Computed values

With PBEsol, we obtain for the Hg₂SeTe (112̄0) surface (R3m) (11.2 Å slab) an E_vac − E_CBM of 4.72 eV.
Calculations on the In₂GaAl₂P₅ (010) surface (Cm) (6.0 Å slab) with HSE06@PBE yield an E_vac − E_CBM of 4.66 eV.